First-principles data

Q: What does r2SCAN+rVV10 give for Cs2Rb2OI2 [I4/mmm]?
A: The heat of formation is -1.54 eV/atom.

Task: estimate the DFT-r2SCAN result for Cs4BaF6 [R-3c].
Answer: heat of formation -3.16 eV/atom

Q: What does DFT-r2SCAN give for LaRh2GaSb [P4/nmm]?
A: The heat of formation is -0.92 eV/atom.

Task: estimate the DFT-r2SCAN result for Eu2Cu6P5 [I4/mmm].
Answer: heat of formation -0.59 eV/atom